First-principles data

Within GW (G0W0 from r2SCAN), Tb3Cu3Sb4 (space group No. 220) is found to have a spectral weight of the quasiparticle peak at the VBM of 0.77 and a Z_CBM of 0.77.